At the r2SCAN+rVV10 level, Ca3Bi2Sb (space group P63/mcm, No. 193) shows a daylight through a 10 nm film of 61 %.
According to HSE06, Fe on Ag's site in TlAgTe (space group Pnma) has a transition level above valence band (+1/0) of 1.02 eV and a transition level below conduction band (+1/0) of 0.06 eV.